DFT results

* monoclinic NaSbO2 (C2/c, no. 15): r²SCAN+D4 V/N 15 Å3/atom
* cubic SrCa3Cl8 (Pm-3m, no. 221): mBEEF V/N 27 Å3/atom
* monoclinic Sn3Si2C (Cm, no. 8): PBEsol V/N 22 Å3/atom
* PdPtAgS3 (C2/m): r²SCAN V/N 19 Å3/atom